O vacancy in β-PtO2 [Pnnm] was studied in HSE06 hybrid DFT (remark: further charges may be stable), where its donor level (+1/0) above Ev equals 0.20 eV and its donor level (+1/0) below Ec equals 1.84 eV.
A Mg vacancy (VMg) in calcium ferrite-type MgAl₂O₄ was studied in r2SCAN with HSE06 band edges (remark: further charges may be stable), where its transition level (+2/0) above Ev equals 0.85 eV, its transition level (+2/0) below Ec equals 6.29 eV, its double acceptor level (-1/-2) above Ev equals 1.79 eV and its double acceptor level (-1/-2) below Ec equals 5.34 eV.
Si on Ti's site in TiO2-II [Pbcn] was studied in HSE06 hybrid DFT, where its double donor level (+2/+1) above Ev equals 0.80 eV, its double donor level (+2/+1) below Ec equals 3.39 eV, its donor level (+1/0) above Ev equals 0.85 eV and its donor level (+1/0) below Ec equals 3.35 eV.
Within HSE06 hybrid DFT, a H interstitial (Hᵢ) in monoclinic TmMoO₄F [C2/m, monoclinic] (remark: 4f levels left out) is found to have a donor level (+1/0) above Ev of 3.81 eV, a donor level (+1/0) below Ec of 1.41 eV, an acceptor level (0/-1) above Ev of 5.11 eV and an acceptor level (0/-1) below Ec of 0.11 eV.
A N dopant on an O site (NO) in Sr₂MgGe₂O₇ melilite (2c (0, 0.5, 0.82)) was studied in HSE06 hybrid DFT, where its acceptor level (0/-1) above Ev equals 2.33 eV and its acceptor level (0/-1) below Ec equals 3.16 eV.
Within r2SCAN with HSE06 band edges, a Si interstitial (Siᵢ) in cubic Sc₂O₃ [Ia3̄, cubic] is found to have a double acceptor level (-1/-2) above Ev of 5.00 eV and a double acceptor level (-1/-2) below Ec of 0.69 eV.
S vacancy in Sc4SeS5 [C2/m] (site 4i at 0.34 0 0.67) was studied in HSE06 hybrid DFT (remark: further charges may be stable), where its double donor level (+2/+1) above Ev equals 0.92 eV, its double donor level (+2/+1) below Ec equals 0.07 eV, its donor level (+1/0) above Ev equals 0.97 eV and its donor level (+1/0) below Ec equals 0.02 eV.
Within HSE06 hybrid DFT, an Al dopant on a Be site (AlBe) in cubic Cd₃BeS₄ [P4̄3m, cubic] is found to have a donor level (+1/0) above Ev of 2.72 eV and a donor level (+1/0) below Ec of 0.04 eV.